r2SCAN+U run on monoclinic lithium aluminum chromium oxide (Li₂AlCrO₄) (P2/m) finished: mass per unit volume = 3.88 g/cm^3
r2SCAN+U run on BaSmCo2O5 (P4/mmm) finished: mass per unit volume = 6.94 g/cm^3, energy above the lowest-energy combination of other phases = 14 meV per atom, DOS at the Fermi level = 0.11 per eV per atom
GGA-PBE run on orthorhombic potassium copper zirconium telluride (KCuZrTe₃) (Cmcm) finished: mass per unit volume = 5.25 g/cm^3, energy above the lowest-energy combination of other phases = -28 meV per atom, E_coh = 3.77 eV/atom, DOS at the Fermi level = 0.10 per eV per atom
r2SCAN meta-GGA run on CrRh2Te4 (C2/m) finished: mass per unit volume = 7.80 g/cm^3, energy above the lowest-energy combination of other phases = 12 meV per atom, E_coh = 3.78 eV/atom, DOS at the Fermi level = 0.33 per eV per atom
r2SCAN meta-GGA run on NaAg2AlF6 (R-3) finished: mass per unit volume = 5.10 g/cm^3, energy above the lowest-energy combination of other phases = -8 meV per atom, E_coh = 4.22 eV/atom
r2SCAN+U run on Bi4CuCoO8 (P4cc) finished: mass per unit volume = 8.40 g/cm^3, energy above the lowest-energy combination of other phases = 14 meV per atom
r2SCAN meta-GGA run on hexagonal hafnium titanium tantalum boride (HfTiTaB₆) (P6mm) finished: mass per unit volume = 9.52 g/cm^3, energy above the lowest-energy combination of other phases = 12 meV per atom, E_coh = 7.20 eV/atom, DOS at the Fermi level = 0.21 per eV per atom
r2SCAN meta-GGA run on trigonal magnesium manganese arsenide (MgMn₂As₂) (P-3m1) finished: mass per unit volume = 4.84 g/cm^3, energy above the lowest-energy combination of other phases = -21 meV per atom, E_coh = 3.33 eV/atom
optB86b-vdW run on triclinic PdBrCl (P-1) finished: mass per unit volume = 4.87 g/cm^3, energy above the lowest-energy combination of other phases = 42 meV per atom
r2SCAN meta-GGA run on hexagonal Ta₃W₂Si₃C (P6₃/mcm) finished: mass per unit volume = 13.35 g/cm^3, E_coh = 7.30 eV/atom, DOS at the Fermi level = 0.53 per eV per atom
r2SCAN meta-GGA run on V5Se4 (I4/m) finished: mass per unit volume = 5.78 g/cm^3, energy above the lowest-energy combination of other phases = 70 meV per atom, E_coh = 4.59 eV/atom, DOS at the Fermi level = 0.07 per eV per atom
r2SCAN meta-GGA run on orthorhombic FeSbAs (Pmn2₁) finished: mass per unit volume = 7.57 g/cm^3, E_coh = 3.37 eV/atom, DOS at the Fermi level = 0.247 per eV per atom
r2SCAN meta-GGA run on WCrReP (I-42m) finished: mass per unit volume = 13.86 g/cm^3, energy above the lowest-energy combination of other phases = 111 meV per atom, E_coh = 5.78 eV/atom, DOS at the Fermi level = 0.59 per eV per atom
r2SCAN+rVV10 run on Li4AgI5 (R3m) finished: mass per unit volume = 4.37 g/cm^3, E_coh = 2.75 eV/atom
r2SCAN+rVV10 run on MnFeF4 (I41md) finished: mass per unit volume = 4.18 g/cm^3, energy above the lowest-energy combination of other phases = 6 meV per atom, E_coh = 4.63 eV/atom
r2SCAN meta-GGA run on tetragonal ScPd₆Be intermetallic (P4/mmm) finished: mass per unit volume = 9.81 g/cm^3, energy above the lowest-energy combination of other phases = 131 meV per atom, E_coh = 4.55 eV/atom, DOS at the Fermi level = 0.93 per eV per atom